Calculated properties

crystal  space group  case  functional  remark  result  measured
8H-CSi  -  Pd replacing Si (Pd_Si) (site 1 of 4), 3.12% Pd  B3PW91  doubtful: a hybrid seldom loses a moment, so this one has probably kept a false state from its start  calculated width of the largest electronic gap close to EF 0.930 eV; calculated energy separation between the highest filled and lowest empty states 0.930 eV; total spin moment per cell 0.000 μB; maximum site-projected spin moment 0.000 μB  undoped CSi (8H, P63mc): band gap = 2.86 eV (indirect, exciton gap)
AgF₄Pd  #12  (100) facet, 3.6 Å film  GGA-PBEsol  -  E_surf 0.15 J/m^2  -
AsFe₂Ni  #139  (100) facet, 3.5 Å film  GGA-PBEsol  -  E_surf 1.80 J/m^2  -
AsAuSn  #156  (112̄0) facet, 7.8 Å film  r²SCAN  -  workfunction 4.66 eV  -
Ca₃Ge₂O₈Pb  #5  -  r²SCAN  -  shear sound speed (polycrystalline) 2.665 km s⁻¹; Debye temperature from elastic constants 365.2 K  -
Ge₄SeSn₂Te₅  #1  neutral Te vacancy defect (Vac_Te) (site 3 of 5), 24-atom cell, from the pure elements  PET-MAD-S 1.6 (machine-learned potential)  -  E_form 1.80 eV  -
CaMg₂O₈P₂  #147  (101̄1) facet, 7.7 Å film  AM05  doubtful: it includes the strain energy of another functional's geometry  E_surf 0.50 J/m^2  -
Ni8N  Fm-3m  Co substituting for Ni (13-fold site), 1 in 32  GGA-PBEsol  -  substitution energy E_sub 0.01 eV  -
Ru5Ni3  P-6m2  (11-20) surface, 5.3 Å film  r2SCAN+rVV10  -  calculated VBM–CBM gap 0.00 eV  -
FePt₂Sn₄  #2  Ru replacing Fe (Ru_Fe), 1 in 4  HISS  -  D(E) averaged from about 0.4 eV below to about 0.4 eV above EF 0.214 states/eV per atom; spin polarisation of the electronic states near the Fermi level -0.50 %; total spin moment per cell 2.873 μB; maximum site-projected spin moment 3.272 μB  -
CoNiTiZn  #216  -  r²SCAN  -  D(E) averaged from about 0.2 eV below to about 0.2 eV above EF 0.844 states/eV per atom; average vF 2.821 10⁵ m/s  -
ZrTi3Se8  R-3m  sheet, 2 layers  r2SCAN+rVV10  -  D(E) averaged from about 0.2 eV below to about 0.2 eV above EF 0.138 states/eV per atom  -
Rb₂Te₅  #12  (001) facet, 5.1 Å film  DFT-LDA  -  calculated VBM–CBM gap 0.62 eV  -
CsCl-type CdLu  -  -  r2SCAN+SOC  -  V/N 24.1 Å³ per atom  -
Cl₂Cs₂F₄Rh  #139  -  r²SCAN  -  V/N 23.2 Å³ per atom  -
Al₃Ce₂Ni₂Si₅  #8  -  GGA-PBEsol  -  formation energy from the elements -0.56 eV/atom  -
Cd₇SeTe₇Zn  #160  neutral Te vacancy defect (Vac_Te) (site 6 of 7), 48-atom cell  HSEsol  -  calculated width of the largest electronic gap close to EF 1.408 eV; calculated energy separation between the highest filled and lowest empty states 1.408 eV  -
Ni6TiSiGe3  P-6m2  -  r2SCAN-L  -  D(E) averaged from about 0.4 eV below to about 0.4 eV above EF 0.594 states/eV per atom  -
Sc₄SeTe₅  #5  -  SCAN  doubtful: it includes the strain energy of another functional's geometry  mixing energy relative to Sc₂Te₃ and Sc₂Se₃ in the R3̄c structure 13.65 meV atom⁻¹  -
SrBi2O4  C2/m  Y substituting for Sr, 1 in 4  r2SCAN+D3(BJ)  -  substitution energy E_sub -0.79 eV  -
Al₃BGa₂Sb₆  #8  -  B3LYP  -  calculated VBM–CBM gap 1.01 eV  -
D022 Pd₃V  -  Li replacing Pd (Li_Pd) (site 2 of 2), 1 in 24  GGA-PBEsol  doubtful  total spin moment per cell 2.675 μB  -
Sr2RuH6  Fm-3m  -  DFT-LDA  -  calculated lowest direct band-gap energy E_dir 2.122 eV  -
In5P2AsSb2  Cm  neutral In-on-P antisite, 30-atom cell, from the pure elements  GGA-PBEsol  doubtful: it includes the strain energy of another functional's geometry  E_form 1.81 eV  -
HfN₆Ta₂Zr₃  #8  neutral Zr-on-Ta antisite (Zr_Ta) (site 2 of 2), 36-atom cell  r²SCAN  -  average outward relaxation of the first-neighbor shell around the defect 0.058 Å; largest atomic shift in the host crystal 0.071 Å  -
inverse perovskite InLa₃O  -  neutral O vacancy defect (Vac_O), 40-atom cell, from the pure elements  MACE-MPA-0 (machine-learned potential)  -  E_form 6.88 eV  -
TiTa3  P4/mmm  neutral Ta vacancy (next to 4 Ta and 4 Ti), 32-atom cell  BEEF-vdW  -  D(E) averaged from about 0.4 eV below to about 0.4 eV above EF 1.468 states/eV per atom  -
Pd₄Pt₅Ru  #123  (110) facet, 7.7 Å film  HSE12s  -  workfunction 5.39 eV  -
Ti5VGa6  Immm  neutral Ga vacancy (next to 4 Ga, 6 Ti and 2 V), 36-atom cell  r²SCAN  -  D(E) averaged from about 0.4 eV below to about 0.4 eV above EF 0.661 states/eV per atom  -
La₈NP₃S₃  #166  As replacing P (As_P), 1 in 6  r²SCAN  -  cell parameter a 8.394 Å; lattice constant c 20.37 Å; ⟨dNN⟩ (dopant site, 6-fold coordination) 2.992 Å; ΔV/V (per-atom volumes) 0.537 %  -
Si₁₀VW₄  #69  (001) facet, 11.3 Å film  r²SCAN  -  mean nearest-neighbor separation 2.533 Å; height difference between the highest and lowest nuclei in the film 9.105 Å; shortest interatomic distance 2.504 Å  -
Ca₃Cu₂Sb₄Zn₂  #164  Cd replacing Zn (Cd_Zn), 1 in 6  HSEsol  doubtful: the average over energy may be far from the value at the Fermi level itself, and can even change the other way  D(E) averaged from about 0.4 eV below to about 0.4 eV above EF 0.028 states/eV per atom  -